r2SCAN+rVV10 run on CaNi₄Ge₆ [I4̄2m, No. 121] finished: E_form = -0.27 eV atom⁻¹
SevenNet-l3i5 (machine-learned potential) run on ordered Ge₀.₅Si₀.₅O₂ [P4̄2₁m, No. 113] finished: E_form = -2.09 eV atom⁻¹
r2SCAN+SOC run on YPt₂In [P2₁/m, No. 11] (remark: doubtful: it includes the strain energy of another functional's geometry) finished: E_form = -1.00 eV atom⁻¹
rVV10 run on CdSnAt4 [P21/m] finished: E_form = -0.59 eV atom⁻¹
MACE-MPA-0 (machine-learned potential) run on LaYSi2O7 [C2] finished: E_form = -3.38 eV atom⁻¹
OFR2 run on Hf3Ti3CoSb2 [P-62m] finished: E_form = -0.46 eV atom⁻¹
r2SCAN+SOC run on Zr₂WVC₄ [R3m, No. 160] (remark: doubtful: it includes the strain energy of another functional's geometry) finished: E_form = -0.58 eV atom⁻¹
DFT-PBEsol run on RbCaVI₄Cl₂ [C2, No. 5] finished: E_form = -1.43 eV atom⁻¹
PET-MAD-S 1.6 (machine-learned potential) run on BaCa2Zn2Ga2 [R-3m] finished: E_form = -0.42 eV atom⁻¹
DFT-r2SCAN run on Zr₄N₅ [I4/m, No. 87] finished: E_form = -1.79 eV atom⁻¹
rVV10 run on TiSbSe4 [C2/m], sheet, 1 layer finished: E_form = -0.48 eV atom⁻¹
DFT-r2SCAN run on SrPdIn₃Ga [Cm, No. 8] finished: E_form = -0.53 eV atom⁻¹